- zinc metagermanate ilmenite, point defect Pd_Zn, substituted fraction x = 1/8: mTASK theoretical maximum gap around the Fermi energy 2.141 eV, theoretical energy gap between occupied and unoccupied states 2.141 eV
- NiAlS2 in I-42d, #122, point defect Pt_Ni, Pt doping level: 25%: DFT (PBEsol) electronic DOS in a window of about ±0.4 eV centered on the Fermi energy 0.529 states/eV per atom, near-EF spin polarization -18.47 %, net spin magnetization integrated over the cell 1.692 μB, largest atomic spin magnetic moment 0.510 μB
- SrCuF4 in I4/mcm, #140, point defect Li_Cu, substituted fraction x = 1/4: PBEsol+SOC (remark: doubtful) net spin magnetization integrated over the cell 0.364 μB, largest atomic spin magnetic moment 0.549 μB, largest magnitude of the atomic orbital moment μL 0.028 μB
- ScRuIn, (10-10) film, about 11 Å thick, orientation given in the ordered crystal's axes, with germanium in place of the outermost indium: optB88-vdW vacuum work function 4.45 eV
- Nb2Mo in I4/mmm, (001) surface, 4.9 Å film: MS-B86bl electronic DOS in a window of about ±0.2 eV centered on the Fermi energy 0.764 states/eV per atom
- CaLaAsSe in R3m, #160, neutral point defect V_Ca, calculated in a cell of 28 atoms: r2SCAN meta-GGA net spin magnetization integrated over the cell 2 μB, largest atomic spin magnetic moment 0.390 μB
- BaSrCaRuO6 in F-43m, #216: OFR2 (remark: not the ground state) electronic DOS in a window of about ±0.4 eV centered on the Fermi energy 0.356 states/eV per atom, near-EF spin polarization 77.35 %, largest atomic spin magnetic moment 1.273 μB
- La4CoBi2 in Cmmm: AM05 electronic DOS in a window of about ±0.4 eV centered on the Fermi energy 0.709 states/eV per atom
- Fe3IrAl4 in P4/mmm, #123: BEEF-vdW electronic DOS in a window of about ±0.4 eV centered on the Fermi energy 0.878 states/eV per atom, near-EF spin polarization -51.68 %, largest atomic spin magnetic moment 0.808 μB
- MnAlTe4 in P2/m, #10, sheet, 1 ML: r²SCAN+rVV10 near-EF spin polarization 16.38 %, largest atomic spin magnetic moment 3.408 μB
- Sr2Ag3Zn in Fmmm, #69, point defect Ba_Sr (next to 8 Ag and 4 Zn), substituted fraction x = 1/12: r2SCAN meta-GGA substitution energy 0.07 eV
- ordered MgPbS1.75Se0.25 in C2/m, #12, neutral point defect V_Mg (next to 5 S and 1 Se), relative to the pure elements, supercell of 32 atoms: r2SCAN meta-GGA energy of formation 4.50 eV
- NbW2Mo4 in I4mm, #107: DFT (PBEsol) bulk modulus B0 277 GPa
- La2Pt3AgSi4 in P-4m2, #115, neutral point defect Si_Pt (5-fold site), calculated in a cell of 40 atoms: r²SCAN+SOC electronic DOS in a window of about ±0.4 eV centered on the Fermi energy 0.380 states/eV per atom
- Pd2P in P31m: HSE06 hybrid DFT electronic DOS in a window of about ±0.4 eV centered on the Fermi energy 0.401 states/eV per atom
- LaH2I in R-3m, #166, sheet, 2 monolayers: optB88-vdW ionization potential 5.91 eV
- Au6Ag in P4/mmm, #123, point defect Zn_Ag, substituted fraction x = 1/4: AM05 (remark: doubtful: it includes the strain energy of another functional's geometry) substitution energy -0.41 eV
- BaSr2Ti3O9 in P-3m1, #164, neutral point defect V_O (site 2 of 2), relative to the pure elements, supercell of 30 atoms: r2SCAN meta-GGA energy of formation 5.84 eV
- Hf3AlC2 MAX phase in P63/mmc, neutral Hf vacancy (3-fold site), 36-atom cell: v2-sregTM electronic DOS in a window of about ±0.4 eV centered on the Fermi energy 0.293 states/eV per atom
- Co4Pd in R-3m, (11-20) surface, 8.9 Å film: DFT (PBEsol) surface formation energy 2.34 J m⁻²
- Cr2Rh5, (001) film, t_film ≈ 10 Å, surface ∥ parent {11-23}_hex, Ni replacing the outermost Rh: r2SCAN meta-GGA (remark: doubtful) electronic DOS in a window of about ±0.2 eV centered on the Fermi energy 1.049 states/eV per atom, near-EF spin polarization 38.17 %, largest atomic spin magnetic moment 3.591 μB
- BaSrCuSi2O7 in P21: HSE06 hybrid DFT magnetic moment 0.08 μB per atom
- La2PdCuO6, (11-20) film, ~8 Å thick, outermost O replaced by S: DFT (PBEsol) vacuum work function 6.49 eV
- Mg2Sc2Pd3Pt9 in I4/mmm, #139: r2SCAN meta-GGA cell volume per atom 15.5 Å³/atom
- Ca2GeS4 in Fddd, #70, (001) surface plane, film thickness 11.3 Å: DFT (PBEsol) theoretical direct band gap 2.032 eV
- CuZn2Al in I4/mmm, #139, (100) surface plane, film thickness 3.8 Å: HSE06 hybrid DFT (remark: doubtful) vacuum work function 4.04 eV
- FeSi-type RuGe, point defect Cd_Ru, substituted fraction x = 1/16: r2SCAN meta-GGA lattice parameter a 4.879 Å, ⟨dNN⟩ (dopant site, 13-fold coordination) 2.843 Å, relative change in mean atomic volume 1.555 %
- iodine(I) chloride (ICl) in Cm, #8, point defect S_Cl (2-fold site), substituted fraction x = 1/16: r2SCAN meta-GGA (remark: doubtful: it includes the strain energy of another functional's geometry) substitution energy 1.34 eV
- Hf2Nb2VC5 in R3m, #160, point defect Ti_V, substituted fraction x = 1/4: DFT (PBEsol) electronic DOS in a window of about ±0.4 eV centered on the Fermi energy 0.332 states/eV per atom
- InWO4F in C2/m, P substituting for O (site 1 of 3), 1 in 16: DFT (PBEsol) (remark: doubtful) theoretical maximum gap around the Fermi energy 1.614 eV
- RbMgSbBr6 in P312, #149: PBEsol+D3 CBM effective mass 1.21 m₀
- PtTe2 in P-3m1, B substituting for Pt, 1 in 18: r²SCAN+SOC electronic DOS in a window of about ±0.4 eV centered on the Fermi energy 0.356 states/eV per atom